DFT results

At the r2SCAN+U level, BaMn(PO4)2 (P-3) (at 600 K) shows a cubic force at classical thermal amplitudes (% of harmonic) of 19, a four-phonon share of heat-carrying phonon scattering in per cent of 17 and a percentage of κ_lat carried by phonon coherences of 20. According to r2SCAN+rVV10, As1 Ca4 N1 Te1 (#63) (temp. 300 K) has a cubic force at classical thermal amplitudes (% of harmonic) of 16, a four-phonon share of heat-carrying phonon scattering in per cent of 18 and a percentage of κ_lat carried by phonon coherences of 13. At the r2SCAN+rVV10 level, the chromium molybdenum selenide Cr3MoSe8 (#6) (temp. 600 K) shows a cubic force at classical thermal amplitudes (% of harmonic) of 21, a four-phonon share of heat-carrying phonon scattering in per cent of 12 and a percentage of κ_lat carried by phonon coherences of 1. At the r²SCAN level, Li8PbO6 (R-3) (at 300 K) shows a cubic force at classical thermal amplitudes (% of harmonic) of 19, a four-phonon share of heat-carrying phonon scattering in per cent of 10 and a percentage of κ_lat carried by phonon coherences of 22. According to r2SCAN+U, the yttrium iron aluminum oxide Y3Fe2Al3O12 (#230) (temp. 600 K) has a cubic force at classical thermal amplitudes (% of harmonic) of 20, a four-phonon share of heat-carrying phonon scattering in per cent of 6 and a percentage of κ_lat carried by phonon coherences of 32. According to r2SCAN+rVV10, ErSCl (Pmmn) (at 300 K) has a cubic force at classical thermal amplitudes (% of harmonic) of 19, a four-phonon share of heat-carrying phonon scattering in per cent of 17 and a percentage of κ_lat carried by phonon coherences of 2. According to r²SCAN, the magnesium zinc oxide Mg2ZnO3 (#9) (temp. 600 K) has a cubic force at classical thermal amplitudes (% of harmonic) of 28 and a four-phonon share of heat-carrying phonon scattering in per cent of 9. According to r2SCAN+rVV10, K3BS3 (P21/c) (at 300 K) has a cubic force at classical thermal amplitudes (% of harmonic) of 21, a four-phonon share of heat-carrying phonon scattering in per cent of 18 and a percentage of κ_lat carried by phonon coherences of 51. According to r2SCAN+rVV10, the indium aluminum sulfide InAlS2 (#12) (temp. 300 K) has a cubic force at classical thermal amplitudes (% of harmonic) of 19, a four-phonon share of heat-carrying phonon scattering in per cent of 21 and a percentage of κ_lat carried by phonon coherences of 9. At the r²SCAN level, RbScO2 (P63/mmc) (at 300 K) shows a cubic force at classical thermal amplitudes (% of harmonic) of 15, a four-phonon share of heat-carrying phonon scattering in per cent of 9 and a percentage of κ_lat carried by phonon coherences of 2. According to r2SCAN+U, the lithium chromium vanadium oxide Li2CrVO4 (#12) (temp. 300 K) has a cubic force at classical thermal amplitudes (% of harmonic) of 16, a four-phonon share of heat-carrying phonon scattering in per cent of 11 and a percentage of κ_lat carried by phonon coherences of 4. At the r²SCAN level, Ta2AlC MAX phase (temp. 300 K) shows a cubic force at classical thermal amplitudes (% of harmonic) of 12, a four-phonon share of heat-carrying phonon scattering in per cent of 5 and a percentage of κ_lat carried by phonon coherences of 0.00. At the r²SCAN level, Zn4Be3Si3O12S (P-43n) (at 600 K) shows a cubic force at classical thermal amplitudes (% of harmonic) of 20, a four-phonon share of heat-carrying phonon scattering in per cent of 10 and a percentage of κ_lat carried by phonon coherences of 8. At the r2SCAN+rVV10 level, Ga2 Mn1 S1 Te3 (#1) (temp. 600 K) shows a cubic force at classical thermal amplitudes (% of harmonic) of 28, a four-phonon share of heat-carrying phonon scattering in per cent of 17 and a percentage of κ_lat carried by phonon coherences of 3. At the r²SCAN level, Sr2BN2Cl (Pnma) (at 300 K) shows a cubic force at classical thermal amplitudes (% of harmonic) of 17, a four-phonon share of heat-carrying phonon scattering in per cent of 16 and a percentage of κ_lat carried by phonon coherences of 10. At the r²SCAN level, Bi1 Mg2 O6 P1 (#62) (temp. 300 K) shows a cubic force at classical thermal amplitudes (% of harmonic) of 14, a four-phonon share of heat-carrying phonon scattering in per cent of 18 and a percentage of κ_lat carried by phonon coherences of 14. According to r2SCAN+rVV10, SrMg2As2 (P-3m1) (at 600 K) has a cubic force at classical thermal amplitudes (% of harmonic) of 25, a four-phonon share of heat-carrying phonon scattering in per cent of 14 and a percentage of κ_lat carried by phonon coherences of 3. According to r²SCAN, the zinc sulfide ZnS (#156) (temp. 600 K) has a cubic force at classical thermal amplitudes (% of harmonic) of 28, a four-phonon share of heat-carrying phonon scattering in per cent of 30 and a percentage of κ_lat carried by phonon coherences of 4. At the r²SCAN level, the zirconium nickel antimonide Zr3Ni3Sb4 (#220) (temp. 300 K) shows a cubic force at classical thermal amplitudes (% of harmonic) of 16, a four-phonon share of heat-carrying phonon scattering in per cent of 5 and a percentage of κ_lat carried by phonon coherences of 8. At the r2SCAN+rVV10 level, In2 S2 Se2 Zn1 (#1) (temp. 300 K) shows a cubic force at classical thermal amplitudes (% of harmonic) of 19, a four-phonon share of heat-carrying phonon scattering in per cent of 9 and a percentage of κ_lat carried by phonon coherences of 1. According to r2SCAN+rVV10, CaAl2Te4 (P4/nbm) (at 600 K) has a cubic force at classical thermal amplitudes (% of harmonic) of 25, a four-phonon share of heat-carrying phonon scattering in per cent of 20 and a percentage of κ_lat carried by phonon coherences of 15. At the r²SCAN level, the strontium hafnium nitride SrHfN2 (#129) (temp. 600 K) shows a cubic force at classical thermal amplitudes (% of harmonic) of 19, a four-phonon share of heat-carrying phonon scattering in per cent of 23 and a percentage of κ_lat carried by phonon coherences of 10. At the r²SCAN level, the calcium lanthanum ruthenium oxide Ca2LaRuO6 (#2) (temp. 300 K) shows a cubic force at classical thermal amplitudes (% of harmonic) of 16, a four-phonon share of heat-carrying phonon scattering in per cent of 12 and a percentage of κ_lat carried by phonon coherences of 18. According to r²SCAN, FeB-type HfSi (#62) (temp. 600 K) has a cubic force at classical thermal amplitudes (% of harmonic) of 17, a four-phonon share of heat-carrying phonon scattering in per cent of 16 and a percentage of κ_lat carried by phonon coherences of 0.00.